{"compound": "cubic TiTa2Mo", "space_group": "Fm-3m, No. 225", "method": "DFT (PBEsol)", "elastic constant C44 [GPa]": 61.28, "Drude plasma energy (mean over directions) [eV]": 7.748, "resistivity times mean free path, ρλ (mean over directions) [10⁻¹⁶ Ω m²]": 4.330, "Poisson's ratio (Hill average)": 0.360, "longitudinal speed of sound in a polycrystal [km/s]": 4.725, "transverse speed of sound in a polycrystal [km/s]": 2.212}
{"compound": "ZnAl4As4S", "space_group": "R3m", "system": "+2.4% biaxial strain in the (0001) plane", "method": "PET-OMat-S (machine-learned potential)", "energy relative to the unstrained cell [meV/atom]": 11.65, "mean in-plane stress, positive in tension [GPa]": 3.268}
{"compound": "triclinic NbS2F2", "space_group": "P-1, No. 2", "method": "r2SCAN meta-GGA", "remark": "doubtful: it includes the strain energy of another functional's geometry", "energy of formation [eV per atom]": -2.0}
{"compound": "vulcanite copper monotelluride", "system": "(001) in-plane biaxial strain of +4.5%", "method": "r²SCAN+rVV10", "density of states within about 0.2 eV of the Fermi level [states/eV per atom]": 0.446, "mean Fermi velocity [10⁵ m/s]": 5.922, "mean in-plane stress, positive in tension [GPa]": 2.797}
{"compound": "rhombohedral SnReS4", "space_group": "R3m, No. 160", "method": "vdW-DF3-opt1", "energy of formation [eV per atom]": -0.3}
{"compound": "TiAl3Co4", "space_group": "Im-3m", "method": "HSE06 hybrid DFT", "density of states within about 0.4 eV of the Fermi level [states/eV per atom]": 0.397, "highest zone-centre vibration of the computed cell [cm⁻¹]": 391.5}
{"compound": "tetragonal Hg2SSe", "space_group": "P-4m2, No. 115", "system": "fixed Cd2SSe cell", "method": "DFT (PBEsol)", "lowest optical phonon at the zone centre (negative if imaginary) [cm⁻¹]": 11.18}
{"compound": "NiAs-type BaO", "space_group": "P63/mmc", "system": "+2.4% uniaxial strain along [1-100], other dimensions held", "method": "DFT (PBEsol)", "lowest optical phonon at the zone centre (negative if imaginary) [cm⁻¹]": 77.38, "mean electronic relative permittivity": 4.625, "long-wavelength refractive index (mean over directions)": 2.151, "experimental value": "unstrained BaO (Fm-3m): electronic permittivity = 3.9 (square of refractive index); unstrained BaO (cubic, Fm-3m): refractive index = 1.9841 (single crystal, at 589 nm, 298 K)"}
{"compound": "Ba2ZrSnO6", "space_group": "P4/mmm", "method": "MACE-MPA-0 (machine-learned potential)", "energy of formation [eV per atom]": -2.9}
{"compound": "double perovskite Ba2CdWO6", "method": "HSEsol", "computed smallest direct gap [eV]": 4.826}
{"compound": "cubic Ba2ZnPb", "space_group": "Fm-3m, No. 225", "method": "PBEsol+D3(BJ)", "energy of formation [eV per atom]": -0.4}
{"compound": "tetragonal BeZn3S4", "space_group": "I-42m, No. 121", "method": "WC", "computed smallest direct gap [eV]": 2.631}